Relaxed structures from a DFT study of these cases:
- C on O's site with added H near the interface of amorphous SiO2 on amorphous InGaZnO4
- C on O's site near the interface of amorphous SiO2 on amorphous InGaZnO4

They can include metastable forms and reference structures, such as a clean host or a free molecule. Learned potentials proposed many of the starting structures, and made any amorphous part.

A periodic cell (CGa20In20O149Si35Zn20, charge -1, net moment 1 μB), relaxed in HSE06:
245
Lattice="11 0 0 0 11 0 0 0 26.3236" pbc="T T T"
O 6.865 4.55 0.008
O 4.755 10.322 0.012
Si 9.297 10.07 0.076
O 7.605 9.957 0.154
O 9.728 0.547 0.374
O 6.703 1.893 0.406
O 1.55 7.492 0.529
Zn 8.837 2.154 0.605
O 4.636 3.76 0.562
Zn 0.421 5.806 0.611
Ga 6.272 0.152 0.722
O 2.171 2.495 0.733
O 2.138 10.451 0.82
In 5.385 5.798 0.924
O 9.512 6.059 0.992
O 6.63 7.463 1.119
O 9.98 9.049 1.16
In 8.603 7.611 1.875
Ga 0.953 8.714 1.933
Zn 2.998 3.872 1.997
In 1.93 1.001 2.215
O 9.057 3.218 2.193
O 1.052 4.726 2.192
O 6.071 10.765 2.482
O 4.336 5.395 2.686
O 2.747 8.459 2.85
Zn 4.648 9.372 2.767
Ga 10.7 3.595 2.876
O 10.993 7.478 3.086
O 0.772 10.242 3.129
O 6.006 2.821 3.193
O 0.437 1.981 3.294
O 3.535 10.931 3.356
O 3.13 2.523 3.451
Zn 7.873 2.491 3.5
O 8.176 8.547 3.657
Ga 5.578 4.496 3.804
Zn 3.682 6.985 3.772
O 7.04 5.598 3.928
Zn 0.812 5.898 3.925
Zn 7.435 10.299 3.874
In 5.062 1.187 4.038
Ga 2.261 9.848 4.175
O 8.572 0.835 4.258
O 5.163 8.193 4.292
O 10.383 4.511 4.505
In 10.659 0.617 4.67
In 9.969 8.162 4.773
O 2.442 6.112 4.936
Zn 6.863 7.383 4.883
Ga 2.599 2.19 5.197
O 6.178 10.866 5.275
O 1.767 0.55 5.403
In 8.437 4.933 5.39
O 4.796 4.565 5.465
O 7.324 3.158 5.589
O 2.663 9 5.715
O 10.566 9.832 5.712
O 8.618 6.945 5.816
O 4.291 1.861 5.922
Zn 5.086 9.297 6.014
O 0.213 7.007 6.089
O 10.13 1.874 6.302
O 1.906 3.554 6.26
Ga 3.188 4.977 6.295
In 7.963 1.265 6.388
Zn 10.913 3.662 6.364
Ga 1.904 7.529 6.539
Ga 5.676 3.524 6.772
O 6.281 7.95 6.98
O 9.48 4.784 7.283
In 2.075 10.482 7.271
O 3.018 6.381 7.446
O 8.221 10.517 7.445
Ga 10.05 6.62 7.513
O 6.179 1.844 7.635
Zn 10.089 9.828 7.606
O 4.28 10.146 7.589
Ga 4.569 0.957 7.692
O 6.635 4.91 7.69
O 4.033 3.902 7.892
Ga 7.566 8.868 7.913
O 2.804 1.268 8.204
O 9.257 8.127 8.243
O 1.606 8.617 8.177
Zn 10.406 1.656 8.331
O 0.376 -0.001 8.407
Zn 5.762 6.643 8.444
O 8.531 2.219 8.473
Ga 2.434 3.032 8.45
Ga 7.999 4.028 8.633
O 0.594 3.263 8.697
O 0.409 6.152 8.76
In 2.343 6.957 9.41
Ga 6.882 1.457 9.474
O 4.386 7.652 9.494
O 6.897 9.137 9.618
O 5.098 0.695 9.694
Ga 10.819 4.674 9.656
In 4.804 9.606 9.82
O 6.674 3.302 9.929
Zn 4.882 4.086 9.853
O 8.986 4.941 9.918
Zn 0.949 9.624 9.973
O 3.163 3.035 10.229
O 6.351 6.194 10.454
O 3.58 5.557 10.554
O 10.298 10.343 10.723
O 2.864 10.139 10.752
O 7.744 0.701 10.93
In 3.158 1.139 10.953
In 8.41 9.536 10.976
O 1.444 7.998 11.073
Ga 7.997 5.899 11.241
O 0.647 4.965 11.261
O 9.815 2.586 11.364
Ga 4.819 6.744 11.366
Zn 2.486 4.283 11.557
O 9.06 7.351 11.613
Ga 10.538 0.916 11.682
In 7.797 2.729 11.839
O 1.263 1.549 11.88
O 4.749 8.533 12.044
O 5.755 2.55 12.304
In 0.218 6.861 12.332
Zn 10.815 3.764 12.614
O 7.62 4.695 12.578
In 2.668 8.976 12.749
O 7.581 9.354 12.886
O 3.641 1.199 13.004
O 4.588 5.738 13.078
O 9.899 0.061 13.255
O 2.454 4.226 13.449
O 2.241 6.928 13.385
Si 5.155 1.592 13.487
O 10.649 8.506 13.505
O 5.927 0.149 13.568
Zn 7.889 0.2 13.553
O 10.425 5.408 13.594
Zn 8.675 7.912 13.628
Ga 5.701 9.227 13.578
O 1.385 10.414 13.798
O 8.241 2.076 13.938
In 6.018 4.294 13.95
Si 3.126 5.648 13.898
In 1.824 1.655 13.981
O 10.894 2.544 14.115
Si 10.84 9.986 14.06
O 3.923 9.398 14.48
O 6.158 7.924 14.715
O 5.222 2.552 14.752
Si 9.478 2.521 14.913
Si 9.802 5.468 15.113
C 8.628 6.801 15.199
O 9.136 4.008 15.418
O 3.379 5.67 15.496
O 6.267 5.393 15.575
O 10.26 10.055 15.585
Si 6.901 6.86 15.681
O 2.173 1.96 15.918
O 0.077 5.608 16.111
Si 4 9.71 16.08
O 9.653 1.54 16.184
O 5.311 10.643 16.271
O 7.842 10.745 16.543
Si 9.441 0.001 16.611
O 2.698 10.493 16.627
Si 3.565 5.12 17.006
O 4.403 3.76 17.055
O 4.204 8.455 17.057
Si 2.467 1.019 17.159
O 6.633 7.358 17.219
Si 6.446 0.188 17.257
O 6.293 1.79 17.424
O 2.081 4.884 17.642
Si 0.571 5.454 17.612
Si 4.95 2.552 17.939
Si 5.194 7.5 17.907
O 3.769 1.454 18.035
O 4.351 6.131 18.002
O 9.967 10.742 18.108
O 1.246 1.04 18.219
O 0.553 6.941 18.275
O 10.576 4.506 18.487
O 6.347 10.54 18.742
Si 10.904 0.706 19.009
O 10.026 2.034 19.305
O 5.334 3.117 19.419
O 5.573 8.102 19.382
O 2.546 8.109 19.618
Si 1.119 7.348 19.711
Si 10.31 3.549 19.752
Si 5.758 9.625 19.919
O 4.249 9.999 20.401
O 0.263 10.985 20.4
O 3.085 3.959 20.481
O 0.109 8.35 20.485
O 1.331 6.009 20.581
O 0.613 3.499 20.699
Si 4.673 3.847 20.672
O 9.084 4.088 20.692
O 5.197 5.369 20.866
Si 3.265 8.82 20.887
Si 1.738 4.551 21.106
Si 0.545 9.689 21.297
O 6.65 9.791 21.253
O 2.096 9.538 21.739
O 3.989 7.661 21.776
O 4.97 3.014 22.024
Si 4.958 6.407 22.074
Si 8.801 3.946 22.274
O 6.427 6.944 22.431
O 7.54 2.988 22.546
O 1.875 4.709 22.705
O 10.739 9.823 22.668
O 8.846 8.02 22.832
Si 6.687 10.353 22.782
O 6.024 0.823 22.907
Si 6.095 2.421 23.004
O 10.136 3.429 23.02
O 8.494 5.391 22.996
O 8.265 10.582 23.109
Si 7.809 6.857 23.21
O 4.327 5.559 23.331
Si 9.374 9.457 23.393
O 6.031 9.343 23.833
Si 2.882 5.059 23.899
O 5.772 2.898 24.522
Si 10.546 3.458 24.588
O 2.336 6.349 24.733
O 0.712 2.374 24.85
O 2.941 3.701 24.796
O 7.55 6.9 24.819
O 9.668 9.396 24.972
O 2.958 0.925 25.108
O 2.82 9.088 25.083
O 10.869 4.949 25.181
O 9.117 3.191 25.342
Si 2.228 2.371 25.439
In 8.682 5.276 25.647
In 6.162 8.446 25.626
Si 2.739 7.578 25.71
Si 3.152 10.485 25.886
Si 5.939 3.214 26.096
O 4.291 7.272 26.18

A periodic cell (CGa20In20O149Si35Zn20, charge -2), relaxed in HSE06:
245
Lattice="11 0 0 0 11 0 0 0 26.3236" pbc="T T T"
O 6.857 4.565 0.02
O 7.576 9.965 0.134
Si 9.267 10.06 0.08
O 9.702 0.545 0.333
O 6.677 1.902 0.358
O 4.613 3.779 0.527
O 1.525 7.504 0.517
Zn 8.82 2.154 0.58
Zn 0.408 5.805 0.611
Ga 6.25 0.167 0.697
O 2.159 2.501 0.699
O 2.128 10.472 0.789
In 5.365 5.809 0.926
O 9.5 6.06 0.982
O 6.612 7.471 1.112
O 9.936 9.056 1.182
In 8.585 7.595 1.885
Ga 0.949 8.686 1.949
Zn 2.98 3.869 1.986
In 1.936 1.001 2.194
O 9.039 3.21 2.165
O 1.044 4.718 2.172
O 6.081 10.755 2.452
O 4.324 5.381 2.678
Ga 10.688 3.581 2.845
O 2.752 8.441 2.824
Zn 4.664 9.349 2.756
O 6 2.811 3.148
O 10.987 7.452 3.08
O 0.776 10.22 3.106
O 0.409 1.954 3.236
O 3.551 10.91 3.312
O 3.114 2.497 3.412
Zn 7.873 2.488 3.503
O 8.173 8.526 3.665
Ga 5.572 4.476 3.792
Zn 3.674 6.973 3.775
O 7.033 5.584 3.912
Zn 7.442 10.281 3.852
In 5.075 1.167 4.002
Zn 0.802 5.872 3.953
O 8.587 0.81 4.23
Ga 2.275 9.847 4.151
O 5.171 8.165 4.271
O 10.368 4.488 4.468
In 10.673 0.593 4.641
In 9.975 8.148 4.773
O 2.448 6.095 4.936
Zn 6.863 7.354 4.895
Ga 2.614 2.171 5.182
O 6.175 10.828 5.237
O 1.784 0.52 5.348
In 8.429 4.907 5.382
O 7.351 3.114 5.521
O 4.793 4.545 5.451
O 2.66 8.969 5.675
O 10.583 9.817 5.708
O 8.629 6.917 5.801
O 4.322 1.861 5.864
Zn 5.095 9.263 5.993
O 0.231 6.98 6.059
O 1.889 3.556 6.161
O 10.17 1.821 6.294
Zn 10.926 3.616 6.323
Ga 3.183 4.938 6.309
In 8.002 1.231 6.362
Ga 1.929 7.497 6.523
Ga 5.655 3.474 6.742
O 6.287 7.905 6.973
O 9.52 4.743 7.232
In 2.064 10.441 7.239
O 3.067 6.37 7.438
O 8.219 10.467 7.421
Ga 10.07 6.579 7.482
O 4.271 10.09 7.544
Ga 4.576 0.897 7.649
O 6.193 1.796 7.552
O 6.655 4.858 7.619
Zn 10.098 9.792 7.607
O 4.015 3.86 7.887
Ga 7.577 8.817 7.919
O 2.799 1.25 8.033
O 1.622 8.585 8.144
O 9.278 8.083 8.214
Zn 10.431 1.619 8.364
O 8.549 2.171 8.407
Zn 5.74 6.608 8.433
O 0.383 10.946 8.437
Ga 2.478 2.944 8.538
Ga 7.991 3.963 8.589
O 0.638 3.213 8.717
O 0.448 6.112 8.711
Ga 6.883 1.395 9.378
In 2.342 6.96 9.406
O 4.385 7.639 9.533
O 5.109 0.646 9.577
Ga 10.839 4.651 9.606
O 6.925 9.051 9.627
O 9.008 4.893 9.821
In 4.838 9.587 9.846
O 6.678 3.232 9.862
Zn 4.907 4.061 9.903
Zn 0.998 9.691 10.033
O 3.214 2.95 10.274
O 6.313 6.081 10.405
O 3.549 5.526 10.554
O 7.724 0.593 10.798
O 2.972 10.202 10.861
O 10.367 10.342 10.86
O 1.41 8.009 11.039
In 8.449 9.522 10.996
Ga 7.997 5.798 11.15
In 3.461 1.169 11.28
O 0.569 4.93 11.266
O 9.79 2.417 11.39
Ga 4.823 6.713 11.373
Zn 2.394 4.252 11.49
O 9.031 7.265 11.539
In 7.699 2.5 11.825
Ga 10.695 0.874 11.896
O 1.422 1.536 12.031
O 5.567 2.107 11.997
O 4.809 8.517 12.086
In 0.172 6.853 12.337
O 7.687 4.486 12.394
Zn 10.497 3.795 12.541
In 2.702 8.922 12.75
O 7.566 9.306 12.876
O 4.679 5.797 13.086
O 2.258 6.842 13.228
O 3.698 1.253 13.421
O 2.579 4.173 13.394
O 9.944 10.957 13.398
Si 5.283 1.665 13.539
O 10.387 5.37 13.639
Zn 8.461 7.69 13.606
O 10.394 8.307 13.623
Ga 5.713 9.285 13.631
O 6.023 0.202 13.749
Zn 7.971 0.055 13.759
Si 3.202 5.644 13.832
O 1.336 10.05 13.819
O 8.313 1.978 13.926
O 10.899 2.562 14.035
In 1.946 2.172 14.058
Si 10.802 9.768 14.148
In 6.549 4.724 14.257
O 5.663 2.871 14.503
O 3.947 9.379 14.507
Si 9.542 2.415 14.904
C 8.087 6.287 14.909
Si 9.608 5.395 15.1
O 6.327 8.38 15.058
O 3.127 5.719 15.431
O 9.208 3.854 15.526
O 10.201 9.857 15.686
O 5.574 5.817 15.772
Si 6.703 6.991 15.807
O 2.076 2.067 16.042
O 9.797 1.4 16.131
Si 4.013 9.764 16.091
O 10.787 5.809 16.16
O 5.258 10.776 16.312
O 2.697 10.555 16.607
O 7.83 10.815 16.585
Si 9.454 10.917 16.648
Si 3.588 5.248 16.916
O 4.336 3.814 17.008
O 4.24 8.543 17.114
Si 2.442 1.052 17.197
Si 6.424 0.266 17.279
O 6.262 1.876 17.423
O 6.67 7.406 17.406
O 2.039 5.018 17.534
Si 0.522 5.567 17.557
Si 4.904 2.636 17.923
Si 5.171 7.549 17.99
O 3.748 1.519 18.062
O 4.258 6.215 18.06
O 9.943 10.731 18.17
O 1.259 0.976 18.299
O 0.536 7.036 18.28
O 10.581 4.583 18.473
O 6.315 10.611 18.766
Si 10.877 0.725 19.042
O 10.031 2.089 19.257
O 5.317 3.23 19.384
O 5.503 8.171 19.473
O 2.534 8.203 19.64
Si 10.309 3.606 19.71
Si 1.116 7.418 19.711
Si 5.732 9.705 19.954
O 0.173 0.054 20.477
O 3.063 3.998 20.478
O 0.102 8.406 20.507
O 4.236 10.095 20.468
O 1.339 6.075 20.573
O 0.593 3.557 20.682
Si 4.652 3.918 20.654
O 9.072 4.122 20.657
O 5.152 5.445 20.862
Si 3.246 8.903 20.917
Si 1.718 4.608 21.087
Si 0.515 9.743 21.331
O 6.656 9.863 21.268
O 3.945 7.731 21.817
O 2.071 9.624 21.761
O 4.976 3.061 21.988
Si 4.916 6.471 22.079
Si 8.792 3.978 22.236
O 6.39 6.991 22.44
O 7.54 3.008 22.508
O 1.845 4.753 22.691
O 10.725 9.833 22.716
O 8.812 8.047 22.818
Si 6.677 10.398 22.804
O 6.013 0.869 22.927
Si 6.09 2.469 22.98
O 10.122 3.465 22.994
O 8.464 5.419 22.956
Si 7.782 6.878 23.196
O 8.253 10.61 23.155
O 4.298 5.595 23.325
Si 9.35 9.465 23.415
O 6.007 9.38 23.838
Si 2.856 5.08 23.886
O 5.772 2.973 24.489
Si 10.526 3.474 24.564
O 2.311 6.357 24.738
O 0.692 2.389 24.819
O 2.922 3.708 24.758
O 7.532 6.906 24.808
O 9.638 9.352 24.991
O 2.94 0.935 25.067
O 2.803 9.095 25.064
O 10.847 4.961 25.168
O 9.097 3.2 25.315
Si 2.209 2.379 25.409
In 8.665 5.284 25.639
In 6.144 8.457 25.62
Si 2.72 7.592 25.705
Si 3.137 10.501 25.857
Si 5.924 3.239 26.074
O 4.272 7.286 26.176
O 4.738 10.34 26.306

A periodic cell (CGa20In20O149Si35Zn20, charge +5, net moment 1 μB), relaxed in HSE06:
245
Lattice="11 0 0 0 11 0 0 0 26.3236" pbc="T T T"
Si 9.217 10.112 0.101
O 7.548 10.039 0.173
O 6.523 1.877 0.332
O 4.414 10.329 0.371
Zn 0.358 5.719 0.528
O 9.722 0.569 0.638
O 4.42 3.703 0.626
O 1.464 7.395 0.56
Ga 6.112 0.144 0.685
Zn 8.547 2.158 0.653
O 1.763 2.397 0.673
O 1.66 10.319 0.713
In 5.289 5.776 0.94
O 9.47 5.94 1.107
O 6.689 7.377 1.124
O 9.893 9.015 1.105
In 0.637 0.887 1.622
Ga 0.763 8.713 1.829
Zn 2.75 3.629 1.899
In 8.637 7.549 1.99
O 0.932 4.732 2.21
O 8.945 3.135 2.253
Zn 4.34 9.631 2.373
O 6.043 10.954 2.489
O 4.34 5.544 2.725
O 2.415 8.613 2.771
Ga 10.528 3.699 2.923
O 10.716 7.549 3.122
O 0.441 10.331 3.142
O 3.353 0.126 3.179
O 6.025 2.978 3.193
O 0.357 2.087 3.325
Zn 3.44 7.113 3.428
O 3.281 2.974 3.614
In 4.875 1.373 3.722
Zn 7.823 2.574 3.69
Ga 5.446 4.572 3.839
Zn 0.636 5.974 3.82
O 4.922 8.369 3.783
O 8.067 8.583 3.782
Zn 7.244 10.377 3.925
Ga 2.11 10.088 4
O 6.999 5.663 4.05
O 8.478 0.821 4.429
Zn 6.489 7.47 4.388
O 10.199 4.641 4.557
In 10.617 0.664 4.71
O 2.306 6.279 4.799
In 9.896 8.294 4.895
Ga 2.541 2.288 5.103
O 5.739 10.922 5.226
O 1.765 0.658 5.406
O 4.804 4.757 5.583
O 2.587 9.137 5.551
Zn 4.679 9.164 5.585
O 7.321 3.188 5.658
In 8.185 5.156 5.666
O 4.32 2.079 5.857
O 10.644 9.903 5.864
Ga 3.043 5.069 5.992
O 0.184 7.062 6.135
O 1.915 3.618 6.295
Zn 10.863 3.773 6.255
O 8.599 7.263 6.341
O 10.249 1.925 6.363
Ga 1.92 7.611 6.385
O 5.92 7.79 6.421
In 8.122 1.346 6.481
Ga 4.956 0.636 6.83
Ga 5.617 3.456 6.762
Ga 7.454 8.502 7.229
O 8.054 10.27 7.197
In 2.013 10.533 7.215
O 9.471 4.855 7.337
O 3.119 6.409 7.286
O 4.327 10.027 7.415
O 6.228 1.706 7.629
O 6.714 4.907 7.619
Zn 5.196 6.345 7.655
Ga 10.187 6.646 7.652
Zn 9.923 9.844 7.687
O 4.218 3.911 8.097
O 1.728 8.591 8.075
O 3.003 1.159 8.207
Zn 10.579 1.721 8.369
O 8.638 2.239 8.417
Ga 2.628 2.958 8.402
O 0.289 10.914 8.536
Ga 8.134 4.083 8.599
O 9.616 8.133 8.672
O 0.833 3.168 8.825
O 0.493 5.956 8.788
O 6.868 8.361 9.013
In 2.241 6.949 9.341
In 5.063 9.302 9.252
Ga 7.002 1.394 9.402
O 4.431 6.988 9.556
O 5.593 0.283 9.919
O 6.879 3.268 9.939
Zn 5.031 3.785 9.928
Ga 0.127 4.494 9.948
Zn 1.146 9.79 9.905
O 9.185 4.758 10.078
O 3.316 9.735 10.219
In 3.527 0.799 10.322
O 3.31 2.86 10.346
In 8.458 8.019 10.346
O 8.308 0.938 10.675
O 1.505 8.182 11.024
O 1.464 5.313 11.061
O 1.501 0.321 11.158
Ga 5.32 6.618 11.15
O 10.566 2.965 11.302
O 7.15 6.541 11.302
In 8.446 2.842 11.469
O 4.775 4.915 11.636
O 9.72 6.909 11.725
Zn 2.702 4.064 11.766
Ga 0.66 1.69 11.89
Ga 8.571 5.479 11.862
O 5.026 8.307 11.976
O 8.094 9.162 12.085
O 5.933 2.228 12.245
Zn 8.155 0.105 12.341
In 3.011 9.137 12.253
In 0.718 6.855 12.401
O 3.992 0.191 12.546
Ga 6.416 9.051 12.854
O 1.932 2.529 12.957
Si 5.337 0.987 13.107
O 8.508 1.791 13.41
In 5.176 3.776 13.411
O 2.677 7.245 13.355
O 10.648 8.731 13.409
O 6.425 10.825 13.352
Zn 8.942 7.804 13.557
O 10.786 0.718 13.652
O 3.322 4.642 13.862
O 0.65 5.398 13.942
O 1.737 10.111 13.906
O 8.986 5.736 13.967
In 2.705 0.958 14.158
Si 0.12 10.064 14.161
Si 3.438 6.223 14.335
O 5.074 6.464 14.33
O 4.665 1.833 14.351
Si 9.748 1.857 14.421
O 7.014 8.158 14.38
O 10.317 3.38 14.489
Zn 1.631 3.715 14.543
Si 10.26 5.036 14.689
O 6.772 3.993 14.95
O 4.505 8.911 15.049
Si 5.678 7.73 15.195
O 10.234 10.023 15.531
O 2.002 2.184 15.738
O 3.052 6.219 15.893
O 9.603 1.434 15.952
C 7.099 4.393 16.004
O 10.478 5.404 16.235
O 2.852 10.872 16.247
Si 4.12 9.834 16.383
O 5.403 10.748 16.52
Si 9.443 10.956 16.636
O 5.91 7.392 16.742
O 7.86 10.847 16.882
O 4.35 4.062 16.977
O 7.466 4.779 17.009
Si 2.404 1.302 17.055
Si 3.315 5.32 17.237
O 6.228 2.01 17.443
Si 6.477 0.385 17.531
O 1.804 4.812 17.564
O 3.888 8.809 17.578
Si 0.252 5.383 17.675
O 3.679 1.752 17.894
Si 4.887 2.816 17.935
O 10.144 10.664 18.033
O 1.2 1.154 18.053
Si 4.926 7.639 18.054
O 4.088 6.277 18.287
O 0.343 6.884 18.271
O 10.378 4.39 18.564
Si 10.965 0.68 18.983
O 6.218 10.82 19.02
O 9.98 1.911 19.289
O 5.787 8.203 19.289
O 5.186 3.357 19.398
O 2.343 7.951 19.731
Si 10.183 3.415 19.837
Si 0.853 7.309 19.76
Si 5.664 9.675 20.042
O 0.501 10.973 20.296
O 2.95 4.236 20.42
O 4.083 9.828 20.362
O 10.9 8.412 20.452
O 0.902 5.955 20.624
O 0.524 3.403 20.732
O 8.889 3.885 20.674
Si 4.514 3.985 20.722
O 5.211 5.413 21.008
Si 3.092 8.702 20.97
Si 1.545 4.573 21.137
Si 0.445 9.704 21.288
O 6.433 9.742 21.439
O 3.882 7.6 21.846
O 1.937 9.405 21.842
O 4.693 3 21.979
Si 4.885 6.404 22.238
Si 8.574 3.945 22.254
O 10.515 10.038 22.532
O 7.242 3.118 22.6
O 1.751 4.707 22.72
O 6.28 7.047 22.695
O 8.413 5.483 22.764
O 5.792 0.867 22.9
O 8.732 8.147 22.899
Si 6.489 10.416 22.929
Si 5.821 2.463 23.005
O 9.877 3.385 23.02
Si 7.788 6.888 23.221
O 8.064 10.687 23.202
O 4.218 5.485 23.417
Si 9.242 9.616 23.386
Si 2.752 4.992 23.937
O 5.85 9.519 24.102
O 5.446 2.897 24.521
Si 10.342 3.378 24.564
O 0.498 2.257 24.738
O 2.741 3.613 24.806
O 2.237 6.265 24.804
O 7.645 6.848 24.854
O 9.662 9.658 24.951
O 2.728 9.017 25.129
O 2.758 0.841 25.157
O 10.704 4.853 25.174
Si 1.992 2.286 25.376
O 8.947 3.11 25.387
In 6.232 8.303 25.636
Si 2.665 7.507 25.749
In 8.564 5.195 25.788
Si 2.889 10.417 25.955
Si 5.692 3.192 26.08
O 4.235 7.254 26.219
O 6.656 4.512 26.29

A periodic cell (Ga20In20O150Si35Zn20), relaxed in r2SCAN:
245
Lattice="11 0 0 0 11 0 0 0 26.3236" pbc="T T T"
Si 9.285 10.06 0.15
O 7.611 10.024 0.175
O 6.616 1.822 0.281
O 4.507 10.245 0.319
O 1.459 7.36 0.528
O 4.495 3.628 0.577
Zn 0.395 5.664 0.619
Ga 6.168 0.114 0.737
O 9.827 0.505 0.677
Zn 8.641 2.073 0.662
O 1.845 2.393 0.7
O 1.738 10.296 0.69
In 5.323 5.73 0.948
O 9.5 5.844 1.141
O 6.677 7.347 1.126
O 9.91 8.91 1.115
In 0.798 0.836 1.708
Zn 2.794 3.727 1.929
Ga 0.744 8.6 1.903
In 8.618 7.44 2.04
O 0.958 4.681 2.243
O 8.965 3.044 2.258
Zn 4.36 9.518 2.412
O 6.027 10.855 2.513
O 4.189 5.397 2.629
O 2.426 8.511 2.769
Ga 10.551 3.624 2.941
O 3.313 0.038 3.103
O 6.005 2.861 3.076
O 10.715 7.441 3.127
O 0.442 10.229 3.138
O 0.41 2.026 3.392
O 3.274 2.849 3.54
Zn 3.433 7.006 3.497
Zn 7.789 2.447 3.665
Ga 5.377 4.444 3.745
In 4.846 1.279 3.77
O 4.922 8.256 3.81
O 8.025 8.527 3.761
O 6.925 5.578 3.87
Zn 0.592 5.893 4.009
Ga 2.118 10.005 4.029
Zn 7.169 10.265 4.019
O 8.443 0.705 4.4
O 10.175 4.526 4.54
Zn 6.501 7.362 4.5
In 10.571 0.57 4.746
O 2.335 6.146 4.841
In 9.844 8.25 4.889
Ga 2.45 2.224 5.022
O 5.699 10.866 5.279
O 1.74 0.551 5.376
O 4.778 4.645 5.472
In 8.131 5.02 5.516
O 2.593 9.029 5.541
O 7.248 3.054 5.572
Zn 4.695 9.094 5.657
O 4.223 1.986 5.793
O 10.679 9.803 5.904
O 0.149 6.936 6.016
Ga 3.086 4.957 6.133
O 8.514 7.11 6.147
O 1.84 3.542 6.209
O 10.147 1.79 6.381
Zn 10.824 3.624 6.357
Ga 1.885 7.506 6.374
O 5.927 7.715 6.434
In 7.972 1.195 6.495
Ga 5.564 3.395 6.716
Ga 4.74 0.623 6.964
O 9.394 4.731 7.182
O 8.037 10.117 7.16
In 1.933 10.413 7.244
O 3.129 6.4 7.3
Ga 7.511 8.316 7.33
O 6.638 4.882 7.476
Ga 10.105 6.486 7.527
O 4.268 9.917 7.452
O 6.082 1.699 7.628
Zn 9.889 9.724 7.724
Zn 5.202 6.373 7.765
O 4.033 3.904 7.916
O 1.554 8.484 8.012
O 2.984 1.096 8.111
Ga 2.481 2.885 8.323
Zn 10.396 1.635 8.443
O 8.484 2.151 8.375
Ga 8.031 4.046 8.52
O 9.312 7.931 8.469
O 0.662 3.132 8.62
O 0.453 5.884 8.631
O 0.189 10.851 8.58
O 6.735 8.101 9.049
In 2.136 6.904 9.366
In 4.987 9.222 9.361
Ga 6.902 1.503 9.531
O 4.326 6.959 9.576
O 6.679 3.377 9.799
Ga 10.992 4.47 9.847
O 9.11 4.77 9.829
O 5.542 0.247 9.892
Zn 4.844 3.822 9.876
Zn 1.015 9.82 10.015
O 3.142 9.78 10.147
O 3.108 2.859 10.187
In 3.472 0.82 10.371
In 8.342 7.567 10.366
O 8.214 1.321 10.838
O 1.387 5.322 10.929
O 1.374 8.168 11.006
O 1.374 0.37 11.187
O 10.567 3.036 11.178
Ga 5.132 6.596 11.249
In 8.434 3.33 11.52
O 4.484 4.901 11.542
Zn 2.618 4.092 11.714
O 6.907 6.578 11.707
O 9.601 6.84 11.754
O 4.854 8.413 11.823
O 8.022 9.237 11.832
Ga 0.553 1.762 11.922
O 5.399 2.182 12.005
Zn 8.109 0.209 12.336
In 2.835 9.154 12.281
In 0.538 6.756 12.354
O 3.775 0.131 12.536
Ga 6.382 9.044 12.612
O 1.902 2.595 12.913
Si 5.148 0.945 13.006
Ga 7.726 5.278 12.979
O 6.289 10.831 13.131
O 10.51 9.025 13.203
Zn 8.931 7.928 13.345
In 5.072 3.737 13.438
O 2.429 7.298 13.381
O 10.812 0.858 13.707
O 8.381 1.622 13.684
O 3.183 4.729 13.89
O 0.385 5.433 13.932
O 1.679 10.15 14.011
Si 0.048 10.187 14.128
In 2.588 1.033 14.182
O 6.548 4.726 14.231
O 8.942 6.124 14.217
O 4.836 6.776 14.186
O 6.902 8.329 14.249
Si 3.287 6.306 14.329
O 4.612 1.716 14.365
O 10.316 3.402 14.42
Zn 1.423 3.838 14.43
Si 9.678 1.919 14.529
Si 10.023 5.082 14.926
O 4.418 9.14 15.049
Si 5.579 7.916 15.068
O 10.229 10.052 15.545
O 1.997 2.352 15.767
O 8.733 4.28 15.926
O 3.018 6.317 15.932
O 9.792 1.496 16.089
O 2.869 0.042 16.336
O 10.879 5.542 16.264
Si 4.128 9.996 16.413
O 5.87 7.576 16.621
O 5.468 10.826 16.611
Si 9.546 0.01 16.68
O 8.111 5.076 16.767
O 4.492 4.207 16.912
O 7.97 10.908 16.999
Si 2.47 1.51 17.072
Si 3.432 5.417 17.224
O 6.359 2.098 17.455
Si 6.57 0.484 17.565
O 3.896 8.957 17.62
Si 0.454 5.445 17.73
Si 5.045 2.978 17.847
O 2.002 4.86 17.766
O 3.786 1.954 17.868
Si 4.976 7.775 17.973
O 10.319 10.704 18.059
O 1.332 1.343 18.173
O 4.195 6.395 18.278
O 0.508 6.939 18.381
O 10.53 4.457 18.601
Si 0.083 0.761 19.006
O 6.306 10.953 19.088
O 5.877 8.309 19.215
O 10.041 1.949 19.347
O 5.323 3.518 19.338
Si 10.287 3.469 19.834
Si 1 7.346 19.855
O 2.495 7.979 19.854
Si 5.786 9.737 20.029
O 0.604 0.046 20.34
O 3.065 4.293 20.437
O 0.045 8.465 20.533
O 4.223 9.886 20.464
O 0.632 3.425 20.74
O 9.015 3.971 20.704
Si 4.641 4.064 20.677
O 1.015 6.008 20.757
O 5.303 5.497 21.04
Si 3.231 8.765 21.07
Si 1.656 4.585 21.156
Si 0.569 9.782 21.335
O 6.601 9.711 21.417
O 4.837 3.038 21.911
O 2.064 9.505 21.908
O 3.995 7.667 21.986
Si 8.699 3.97 22.281
Si 4.982 6.433 22.31
O 7.366 3.129 22.601
O 10.62 10.087 22.58
O 1.862 4.624 22.745
O 5.907 0.867 22.79
O 6.392 7.043 22.773
O 8.527 5.49 22.855
O 8.846 8.161 22.908
Si 6.597 10.41 22.899
Si 5.93 2.462 22.954
O 9.995 3.378 23.035
O 8.163 10.7 23.227
Si 7.905 6.912 23.3
Si 9.346 9.63 23.423
O 4.316 5.469 23.457
Si 2.838 4.973 23.963
O 5.921 9.526 24.057
O 5.524 2.841 24.473
Si 10.444 3.337 24.59
O 0.612 2.222 24.733
O 2.27 6.271 24.746
O 2.832 3.604 24.843
O 7.777 6.903 24.923
O 9.754 9.645 24.982
O 2.766 8.993 25.101
O 2.872 0.831 25.163
O 10.8 4.81 25.207
Si 2.092 2.268 25.419
O 9.042 3.032 25.385
Si 2.678 7.486 25.743
In 6.223 8.335 25.669
In 8.631 5.145 25.79
Si 5.771 3.139 26.044
Si 2.965 10.386 25.951
O 6.712 4.484 26.212
O 4.243 7.212 26.205
